First-principles data

When HfSnPtSe6 [P312] is calculated with vdW-DF-cx, the effective mass of electrons is 0.60 m_0.

When Ag2SnF6 [P-31m] is calculated with r2SCAN, the effective mass of electrons is 0.48 m_0.

When Gd3Rb2TlS6 [C2/m] is calculated with r2SCAN (remark: doubtful), the effective mass of electrons is 0.67 m_0.

When Ca2PdO4 [Cmmm] is calculated with PBEsol, the effective mass of electrons is 1.32 m_0.

When AgH2N [P-42_1m] is calculated with HSE06+D3(BJ), the effective mass of electrons is 0.29 m_0.

When Cs2PdH6 [Fm-3m] is calculated with LDA, the effective mass of electrons is 1.02 m_0.

We ran mBJ on SrPbTeO6 [P312] and found that its effective mass of electrons is 0.66 m_0.

When IrSF [P3m1] is calculated with SCAN (remark: doubtful), the effective mass of electrons is 3.07 m_0.

We ran r²SCAN+SOC on Au2CaSnS3Te [Cm] and found that its effective mass of electrons is 0.35 m_0.

We ran r2SCAN on Zn8SeTe7 [P-4m2] and found that its effective mass of electrons is 0.12 m_0.

When Cu3Au3As2 [Fmmm] is calculated with LDA, the effective mass of electrons is 0.11 m_0.

When SrPb2SnTe4 [P4/mmm] is calculated with r2SCAN, the effective mass of electrons is 0.15 m_0.

We ran PBEsol on Ti2Si3C5 [I-4m2] (remark: doubtful: the gap is so narrow that the bands may be inverted) and found that its effective mass of electrons is 0.39 m_0.

We ran r2SCAN on Sr2AgAuAsPO8 [Amm2] and found that its effective mass of electrons is 0.41 m_0.

When AgCuAl2S4 [I-4] is calculated with PBEsol, the effective mass of electrons is 0.20 m_0.

When CsKAuBi [Ama2] is calculated with LDA, the effective mass of electrons is 0.21 m_0.

When HgZn4S3Se2 [R3m] is calculated with r2SCAN, the effective mass of electrons is 0.13 m_0.

We ran optPBE-vdW on GaAl3AsP2Sb [Cm] and found that its effective mass of electrons is 0.15 m_0.

We ran r²SCAN+D3(BJ)-ATM on KZrAsO5 [C2/c] and found that its effective mass of electrons is 0.62 m_0.

We ran AM05 on Rb2YScSe4 [P2/m] (remark: doubtful) and found that its effective mass of electrons is 0.64 m_0.

When YAl3O6 [R-3] is calculated with LDA, the effective mass of electrons is 0.44 m_0.

When Cd2Zn4Se4STe [P1] is calculated with SCAN+rVV10, the effective mass of electrons is 0.12 m_0.

When YClBr2 [C2/m] is calculated with r2SCAN (remark: doubtful), the effective mass of electrons is 1.60 m_0.

When ZnCd3SeTe3 [Pmm2] is calculated with GLLB-SC, the effective mass of electrons is 0.08 m_0.

When RbKNa2MgZn3P4 [Cm] is calculated with PBEsol, the effective mass of electrons is 0.13 m_0.

When Mg2CuInSe4 [Cm] is calculated with HSE12s, the effective mass of electrons is 0.16 m_0.

We ran vdW-DF3-opt2 on ZnHgS2 [Pmn2_1] and found that its effective mass of electrons is 0.15 m_0.

We ran HSE06 on Hf2TiSiC4 [P3m1] and found that its effective mass of electrons is 0.52 m_0.

When Ag2Pb2S3 [C2/m] is calculated with PBEsol (remark: doubtful: the gap is so narrow that the bands may be inverted), the effective mass of electrons is 0.24 m_0.

We ran HSE06 on SrMgSbH [P3m1] and found that its effective mass of electrons is 0.27 m_0.

When Be2Ge2P3Sb [C2] is calculated with PBEsol (remark: doubtful: the gap is so narrow that the bands may be inverted), the effective mass of electrons is 0.31 m_0.

We ran r2SCAN on LiRhS2 [P-3m1] and found that its effective mass of electrons is 0.60 m_0.